DFT results

1. TeS₂ [C2]: rSCAN (remark: doubtful: it includes the strain energy of another functional's geometry) ΔH_mix from the P3121 end members S and Te 47.55 meV atom⁻¹